## amorphous-phase InGaZnO4, Zn atom (bonded to 4 O; 3.71 Å from the defect) at an O vacancy holding one H (charge +1; as H on metal; the missing O was bonded to 2 In and 2 Zn; nearest metals In at 2.0 Å, Zn at 2.2 Å, Zn at 2.2 Å, In at 2.6 Å and Zn at 3.2 Å)
LAK on r²SCAN geometries results
remark: such values missed their lab check; a learned potential made the glass
zinc-67 quadrupolar coupling C_Q: 35.7 MHz